With r²SCAN+rVV10, we obtain for Nb$_3$Sn(110) on a Ti$_2$AlN(0001) substrate a work per unit area to separate the interface into two free surfaces of 4.13 J m⁻², a shortest nearest-neighbour distance across the interface of 2.39 Å and a Φ(Nb$_3$Sn) − Φ(Ti$_2$AlN) of -1.17 eV.

With r²SCAN+rVV10, we obtain for tetragonal HfO$_2$(001) (distorted by relaxation) on a NiSi(001) substrate (remark: an idealized interface; this method failed its lab check) an inverse interface capacitance (electronic response only) of 1.2 m²/F and an interface contribution to EOT (frozen ions) of 0.4 Å.

With r²SCAN+rVV10, we obtain for RuAl(110) in contact with Pt$_2$Si(101) a film–substrate separation of 1.89 Å.

With r²SCAN+rVV10, we obtain for Zr$_5$Te$_4$(100) on a GeSe(001) substrate (remark: this method failed a lab check: work of separation) a work per unit area to separate the interface into two free surfaces of 0.82 J m⁻².

Calculations on InGaP$_2$(100) [zincblende (110)] on a BiScO$_3$(010) substrate with r²SCAN+rVV10 yield a work per unit area to separate the interface into two free surfaces of 0.88 J m⁻², a shortest nearest-neighbour distance across the interface of 2.11 Å and an interfacial dipole shift of 0.61 eV.

With r²SCAN+rVV10, we obtain for P63/m Nb3Se4(10-10) on I222 Ag2BaSnSe4(001) a shortest nearest-neighbour distance across the interface of 2.55 Å and an interfacial dipole shift of -1.12 eV.

Calculations on ScAlN$_2$(010) [wurtzite (10-10)] on a rhombohedral Al$_2$O$_3$(01$\bar{1}$2) substrate with r²SCAN+rVV10 yield a work per unit area to separate the interface into two free surfaces of 2.22 J m⁻², a shortest nearest-neighbour distance across the interface of 2.05 Å and an interfacial dipole shift of -1.68 eV.

Calculations on P3121 BaZnO2(01-12) on Cmc21 BaMgF4(010) with r²SCAN+rVV10 yield a work per unit area to separate the interface into two free surfaces of 0.88 J m⁻², a shortest nearest-neighbour distance across the interface of 2.44 Å and an interfacial dipole shift of -0.35 eV.